Simulation summary

interface between largely disordered Mg and a-Al2O3, interfacial oxygen 2 nm⁻² by r2SCAN with HSE06 band edges (remark: a learned potential made the glass; doubtful) -> hole Schottky barrier 5.152 eV
interface between crystalline W3AlN4 and a-ZrO2 by r2SCAN with HSE06 band edges (remark: a learned potential made the glass; doubtful) -> hole Schottky barrier 3.729 eV